Calculated properties

## Si(100)-(2×1):H with one H bonded to each Si of every dimer, band of the skeletal bend at CH bonded to two C and Hf (the 2nd highest in wavenumber of 3 such; 2 modes per cell) at the reacting site after the step Si-H* + Hf(MeCp)2Me(OMe) → Si-Hf(MeCp)2(OMe)* + CH4, cell covering 1.2 square nanometres
PBEsol results
remark: the product may have lower forms
harmonic freq. (intensity-weighted avg.): 607 cm⁻¹

## (101)-oriented alpha-cristobalite SiO2 with 4.9 Q3 Si-OH surface sites per nm², band of the O-H stretch of weakly hydrogen-bonded OH bonded to Si (the lower in wavenumber of 2 such; 2 modes per cell) at the reacting site before the step O-SiMe3* + Si2Cl6 → O-Si(SiCl3)Cl2* + SiMe3Cl (earlier: SiMe3(NMe2) binds at O-H and loses NMe2 as HNMe2; SiCl3 = trichlorosilyl), cell covering 1.6 square nanometres
r2SCAN+rVV10 results
remark: such values missed their lab check in r2SCAN+rVV10
harmonic freq. (intensity-weighted avg.): 3692 cm⁻¹
ω_harm (D in place of H): 2689 cm⁻¹

## clean Ge(001)-(2×1) surface, band of the bend of SiH bonded to two Cl and Ge (the lower in wavenumber of 2 such; one mode per cell) at the reacting site after the step SiH2Cl2(g) → SiHCl2* + H* (at the two atoms of one dimer (bare Ge and bare Ge)), cell covering 2.6 square nanometres
r2SCAN+rVV10 results
remark: the product may have lower forms
harmonic vibrational frequency: 735 cm⁻¹
ω_harm (D in place of H): 559 cm⁻¹

## hydroxylated α-Al2O3(0001), with 15.3 bridging OH per nm², band of the Mo-F stretch of F bonded to Mo (the higher in wavenumber of 2 such; one mode per cell) at the reacting site after the step O-H* + MoF6 → O-MoF5* + HF, 1.4 nm² cell
r2SCAN+rVV10 results
remark: such values missed their lab check in r2SCAN+rVV10; the product may have lower forms
harmonic vibrational frequency: 676 cm⁻¹

## zinc-blende GaSb (F-43m), Be on Ga's site next to a vacancy of Sb, charge +2, C3v symmetry, local vibrational mode: the 2nd highest of 2
RPBE at r2SCAN's lattice results
vibrational wavenumber in the harmonic approximation using a cell with 64 sites and a single k point: 258 cm⁻¹

## zinc-blende ZnS, Al_Zn–Na_Zn pair, charge 0, Cs symmetry, local vibrational mode: the 5th highest of 5 found about its light atoms, mostly of atoms other than the defect's Al, in a phonon gap
r²SCAN results
remark: its lab check passed, but had no case like this; the defect has a further local mode, which wasn't calculated
harmonic frequency: 263 cm⁻¹

## Ru(0001) with hcp-site O at one-quarter-monolayer coverage in a (2×2) arrangement, gain peak (mostly the umbrella of CH3 bonded to Al) in the infrared difference spectrum (after less before, reacting groups only, field normal to the surface, 20 cm-1 line width) of the step AlMe3 → AlMe2* + Me*, cell covering 1.0 square nanometres
r2SCAN+rVV10 results
remark: such values missed their lab check in r2SCAN+rVV10; the product may have lower forms
harmonic vibrational frequency: 1197 cm⁻¹

## InP (indium phosphide), O_P–Si_In pair, charge 0, Cs symmetry, local vibrational mode: the 8th highest of 8, in a phonon gap
r²SCAN results
remark: its lab check passed, but had no case like this
harmonic frequency: 212 cm⁻¹
harmonic vibrational frequency with ¹⁸O substituted for ¹⁶O at the defect O atom: 210 cm⁻¹
harmonic LVM frequency ω with ³⁰Si instead of ²⁸Si as the defect Si atom: 210 cm⁻¹

## bare monoclinic HfO2(-111), gain peak (mostly the umbrella of CH3 bonded to Si) in the infrared difference spectrum (after less before, reacting groups only, field normal to the surface, 20 cm-1 line width) of the step SiMe3Cl → SiMe3* + Cl*, 1.3 nm² cell
r2SCAN+rVV10 results
remark: such values missed their lab check in r2SCAN+rVV10; the product may have lower forms
harmonic vibrational frequency: 1269 cm⁻¹

## hexagonal La2O3 (P-3m1), Ge on La's site next to interstitial H, charge +2, C1 symmetry, local vibrational mode: the highest of 3 found about its light atoms, mainly a stretch of O-H
PBEsol at r2SCAN's lattice results
remark: rough, as the stretch pulls hard on its neighbours
harmonic frequency: 3143 cm⁻¹

## TiN(111) with a full layer of NH in place of the next N layer, band of the skeletal bend at Mo bonded to Cl, N and two O (one mode per cell) at the reacting site after the step N-H* + MoO2Cl2 → N-MoO2Cl* + HCl, cell covering 0.9 square nanometres
rev-vdW-DF2 results
remark: such values missed their lab check in r2SCAN+rVV10; an idealized termination; the product may have lower forms
harmonic vibrational frequency: 307 cm⁻¹

## pristine Mo(110) slab, band of the bend of CH bonded to two C and Mo (the lower in wavenumber of 2 such; one mode per cell) at the reacting site before the step C5H5* + H* → CpH (earlier: CpH dissociates at a bond to H), cell covering 1.1 square nanometres
PBEsol results
remark: such values missed their lab check in r2SCAN+rVV10
harmonic vibrational frequency: 646 cm⁻¹

## bixbyite yttrium oxide, N_O–V_Y pair, charge +2, C1 symmetry, local vibrational mode: the highest of 3
r²SCAN results
remark: its lab check passed, but had no case like this
harmonic frequency: 1320 cm⁻¹
harmonic vibrational frequency with the defect's ¹⁴N replaced by ¹⁵N: 1298 cm⁻¹

## ordered Hf0.5Zr0.5O2 (Pc), O_i–O_i pair, polar orthorhombic phase, Hf and Zr in alternate (001) planes, charge +2, at a 3-fold site of O, C1 symmetry, local vibrational mode: the 3rd highest of 3, mainly a stretch of O-O
PBEsol at r2SCAN's lattice results
remark: its lab check passed, but had no case like this; the structure may be metastable in r2SCAN
vibrational wavenumber in the harmonic approximation using a cell with 96 sites and a single k point: 832 cm⁻¹

## pristine Rh(111) slab, band of the antisymmetric N-C stretch of CH3 bonded to N (mixed with the rock of CH3 bonded to N; the lower in wavenumber of 2 such; one mode per cell) at the reacting site before the step NMe2* + H* → HNMe2 (earlier: HNMe2 dissociates at a bond to H), cell covering 1.0 square nanometres
r2SCAN+rVV10 results
remark: such values missed their lab check in r2SCAN+rVV10
harmonic vibrational frequency: 1019 cm⁻¹
ω_harm (D in place of H): 798 cm⁻¹

## 4H-silicon carbide (P63mc), Cl_C–P_Si pair, 4H polytype, charge 0, Cs symmetry, local vibrational mode: the 2nd highest of 3, mostly of atoms other than the defect's P, in a phonon gap
RPBE at r2SCAN's lattice results
remark: its lab check passed, but had no case like this
harmonic frequency: 662 cm⁻¹